{"formula": "hafnium disilicide", "sg": "#63", "case": "free-standing 3.16 nm thick (010) film, 21 atomic layers, both faces Si-terminated and cut 2.10 Å above the next Hf layer, 300 K, current along [001], by projection on atomic spheres", "xc": "r2SCAN meta-GGA", "fraction of the ballistic conductance carried by surface states (more than 75% of their weight within 5 Å of the surface) [%]": 36}